DFT results

The (100) facet of Ir8Ni (No. 139) (8.1 Å thick film) was studied in N12, where its theoretical band gap E_g equals 0.00 eV. Within WC, the (110) facet of CaLa3Pt2 (No. 26) (13.0 Å thick film) (remark: doubtful: it includes the strain energy of another functional's geometry) is found to have a γ_surf of 0.86 J m-2. Within GGA-PBEsol, the (11-20) surface of VO (R-3m) (7.9 Å film) is found to have a theoretical band gap E_g of 0.00 eV. MgGeSb2 (I-42d) was studied in mBEEF, where its theoretical band gap E_g equals 0.68 eV. Fe substituting for Ir (site 1 of 3) in Ir5Al (No. 65) (1/30 substitution) was studied in HSE06, where its density of states within about 0.4 eV of the Fermi energy equals 0.607 states/eV per atom, its spin polarisation in the vicinity of the Fermi level equals 2.35 %, its net spin magnetic moment per cell equals 3.818 μ_B and its largest single-site spin moment (m_max) equals 3.595 μ_B. In2AlTe4 (No. 121) was studied in GGA-PBEsol, where its lattice parameter a equals 6.941 Å, its unit-cell parameter c equals 9.846 Å, its density ρ equals 5.370 g/cm^3, its nearest-neighbor distance averaged over all atoms equals 2.704 Å and its separation of the closest pair of atoms equals 2.631 Å. Pd2Au2Zn (No. 69) was studied in r2SCAN+SOC, where its theoretical band gap E_g equals 0.00 eV. Neutral interstitial O in MgSnO2 (No. 39) (32-atom supercell) was studied in HSE06+D3(BJ) (remark: doubtful), where its theoretical widest DOS gap near the Fermi level E_F equals 0.726 eV. The (110) facet of Y2PtIn (No. 123) (7.5 Å thick film) was studied in HSE06, where its work function φ equals 3.52 eV. Within SevenNet-0 (machine-learned potential), a neutral H interstitial in NaBaGaF6 (P312) (27-atom cell, from the pure elements) is found to have a formation energy of 2.23 eV. Within GGA-PBEsol, a neutral Hf vacancy defect in Ti5Hf2C2N5 (No. 12) (relative to the pure elements, supercell of 42 atoms) is found to have a formation energy of 4.73 eV. Within PBEsol+SOC, Ti substituting for La in LaAlB2O6 (No. 148) (1/4 substitution) is found to have a net spin magnetic moment per cell of 0.999 μ_B, a largest single-site spin moment (m_max) of 0.909 μ_B and a maximum absolute local orbital moment of 0.399 μ_B. Within GGA-PBEsol, InAl3Sb2As2 (No. 1) is found to have a volume of 27.1 A^3/atom. Within HSE06, neutral Li in an interstitial position in Cd5ZnS5Se (No. 8) (36-atom supercell) is found to have a theoretical widest DOS gap near the Fermi level E_F of 1.934 eV and a theoretical E_LUMO − E_HOMO of 0.000 eV. Neutral antisite W on the Se sublattice (next to 2 Mo and 1 W) in WMo3Se4Te4 (No. 25) (relative to the pure elements, supercell of 24 atoms) was studied in HSE06 (remark: doubtful: it includes the strain energy of another functional's geometry), where its formation energy equals 6.02 eV. A neutral N interstitial in Sr2Au3CuGa4 (C222) (30-atom cell) was studied in r²SCAN, where its density of states within about 0.4 eV of the Fermi energy equals 0.377 states/eV per atom. Within r²SCAN, Fe substituting for Ni in ZrNi2In5 (No. 12) (1/8 substitution) is found to have a substitution energy of 1.01 eV. A (10-10) thin film of ZrTiMn4 (≈12 Å thick, Mn → Co substitution at the outermost Mn sites) was studied in GGA-PBEsol (remark: doubtful), where its nearest-neighbor distance averaged over all atoms equals 2.447 Å, its thickness t measured between outermost atomic centres equals 11.23 Å and its nearest-neighbor distance between a substituted site and the rest of the film equals 2.335 Å. Within DD-r2SCANH, Ca substituting for Ba in BaSr2O3 (No. 71) (doped with 20% calcium) is found to have a theoretical widest DOS gap near the Fermi level E_F of 5.352 eV and a theoretical E_LUMO − E_HOMO of 5.352 eV. Pb substituting for Sn in MgTi4SnC2 (No. 187) (1/4 substitution) was studied in HSE06, where its density of states within about 0.4 eV of the Fermi energy equals 0.356 states/eV per atom. Within GGA-PBEsol, the (10-10) facet of PtCu4Ga (No. 164) (3.6 Å thick film) is found to have a density of states within about 0.2 eV of the Fermi energy of 0.485 states/eV per atom. Within HSE06, C substituting for N in CaNiN (calcium nickel nitride) (No. 131) (1/8 substitution) is found to have a density of states within about 0.4 eV of the Fermi energy of 0.337 states/eV per atom. Within r²SCAN, K4Li3AgTi2S8 (No. 1) is found to have a theoretical band gap E_g of 0.45 eV. NiCu3 (No. 187) was studied in LDA, where its density of states within about 0.2 eV of the Fermi energy equals 0.527 states/eV per atom, its mean magnitude of the group velocity on the Fermi surface equals 5.347 10⁵ m/s and its largest single-site spin moment (m_max) equals 0.000 μ_B.